Computed values

According to DFT-r2SCAN, Ge10Y11 in I4/mmm, No. 139 has a compression modulus of 78 GPa.